First-principles data

H_ad–Cr_Mo complex, free-standing 2H-phase MoSe<sub>2</sub> single layer by rev-vdW-DF2 (remark: the same atoms are lower as another defect; its spin or shape changed in this method; not checked against measurements) => formation energy when neutral (from bcc Cr, H2 gas and bcc Mo) 1.96 eV